Calculated properties

Crystal	Symmetry	Method	Result
triclinic Cu₂FeAsO₆	P1	r2SCAN+U	elastic constant C45 -0.4 GPa; elastic constant C46 10.7 GPa; elastic constant C56 13.1 GPa
LiCdWF8	I-4	r2SCAN+U	E_above_hull 19 meV atom⁻¹; D_calc 5.76 g/cm³
monoclinic La₈Ru₂Ir₃	C2/m	DFT (r2SCAN)	E_form -0.51 eV atom⁻¹
Cs3MnH6	Fm-3m	DFT (r2SCAN)	interband ε2 at 0.5 eV 11; interband ε2 at 0.75 eV 0.99; interband ε2 at 1 eV 0.00; interband ε2 at 1.25 eV 0.01; interband ε2 at 1.5 eV 0.11; interband ε2 at 2 eV 0.38
LaCuGeF	P4/nmm	DFT (r2SCAN)	first-neighbor distance r(Cu–Ge) 2.42 Å; first-neighbor distance r(La–F) 2.60 Å
trigonal GaSnAsO₆	P-31c	DFT (r2SCAN)	effective mass of electrons 0.24 m0
trigonal Sr₃PuRe₂N₈	P-3m1	DFT (r2SCAN)	N 2p electron count per atom (filled states) 4.1; occupied N 2p band centre relative to the VBM -3.00 eV
monoclinic InVSe₃	P2₁/m	DFT (r2SCAN)	In 5s electron count per atom (filled states) 1.1; occupied In 5s band centre relative to the VBM -6.42 eV; In 5p electron count per atom (filled states) 1.5; V 3d electron count per atom (filled states) 3.7; occupied V 3d band centre relative to the VBM -1.60 eV; Se 4p electron count per atom (filled states) 4.5
CePuRh2P2	P-3m1	hybrid DFT (HSE06)	calculated energy band gap 0.00 eV
monoclinic Tl₂ZrW₃O₁₂	C2	DFT (r2SCAN)	⟨V_Bader⟩(Tl) 34.7 Å3; ⟨V_Bader⟩(Zr) 10.0 Å3; ⟨V_Bader⟩(W) 9.0 Å3; ⟨V_Bader⟩(O) 15.0 Å3
tetragonal YPt₆Sn	P4/mmm	DFT (r2SCAN)	Y 4d partial density of states at the Fermi level per eV per Y atom 0.12; Pt 5d partial density of states at the Fermi level per eV per Pt atom 0.56; Sn 5s partial density of states at the Fermi level per eV per Sn atom 0.052; Sn 5p partial density of states at the Fermi level per eV per Sn atom 0.17
YPd5Ge	P4/mmm	DFT (r2SCAN)	lightness (L*) 80; redness (a*) -2; CIELAB b* 0.00; C*ab 2
monoclinic MnAlTe₄	P2/m	r2SCAN+rVV10	⟨V_Bader⟩(Mn) 12.3 Å3; ⟨V_Bader⟩(Al) 7.3 Å3; ⟨V_Bader⟩(Te) 35.3 Å3
orthorhombic Cu₃Ag	Pmmm	DFT (r2SCAN)	Cu 3d partial density of states at the Fermi level per eV per Cu atom 0.092; Ag 4d partial density of states at the Fermi level per eV per Ag atom 0.049
tetragonal ZrNbCu₂Si₄	P4mm	DFT (r2SCAN)	lightness (L*) 78; redness (a*) 4; CIELAB b* 2; C*ab 4
tetragonal PbZr₂O₂	I4/mmm	DFT (r2SCAN)	Vzz at the Pb nucleus -42.7 ×10²¹ V/m²; Pb-site field-gradient asymmetry parameter 0.00; Vzz at the Zr nucleus -1.60 ×10²¹ V/m²; Zr-site field-gradient asymmetry parameter 0.00; size of the Zr NMR quadrupolar coupling CQ 6.79 MHz; frequency of the uppermost Zr NQR line 2.04 MHz